First-principles data

bare wurtzite ZnO(10-10) surface, surface Zn atom (bonded to H and 2 O; 0.3 Å above the adsorbate-free surface's top heavy atom) beside reacted SiH4 (split into SiH3 (on O) and H (on Zn)), coverage 0.75 per nm² by r²SCAN ΔSCF on r²SCAN+rVV10 geometries (remark: its lab check passed, but had no case like this; its calibration, in a metal, may not carry over; other products may be lower) -> EB(Zn 2p3/2) (adsorbate-free surface E_vac = 0, calibrated to one experimental line) 1026.65 eV